HSE06 with spin–orbit coupling gives electrons in CsH2PO4 in P21 a Seebeck coefficient at 300 K (doping 1e+18 per cm³) of -397 μV/K, a Seebeck coefficient at 300 K (doping 1e+19 per cm³) of -207 μV/K and a Seebeck coefficient at 300 K (doping 1e+20 per cm³) of -65 μV/K.

r²SCAN with spin–orbit coupling gives hole-type charge carriers in fluorite cadmium difluoride a Seebeck coefficient at 300 K (doping 1e+18 per cm³) of 802 μV/K, a Seebeck coefficient at 300 K (doping 1e+19 per cm³) of 604 μV/K, a Seebeck coefficient at 300 K (doping 1e+20 per cm³) of 406 μV/K and a Seebeck coefficient at 300 K (doping 1e+21 per cm³) of 214 μV/K.

HSE06 with spin–orbit coupling predicts that hole-type charge carriers in AuInO2 in R-3m, rhombohedral has a Seebeck coefficient at 300 K (doping 1e+18 per cm³) of 653 μV/K, a Seebeck coefficient at 300 K (doping 1e+19 per cm³) of 456 μV/K, a Seebeck coefficient at 300 K (doping 1e+20 per cm³) of 265 μV/K and a Seebeck coefficient at 300 K (doping 1e+21 per cm³) of 118 μV/K.

r²SCAN with spin–orbit coupling predicts that electrons in AgCd2GaSe4 in I-42m has a Seebeck coefficient at 300 K (doping 1e+18 per cm³) of -206 μV/K and a Seebeck coefficient at 300 K (doping 1e+19 per cm³) of -69 μV/K.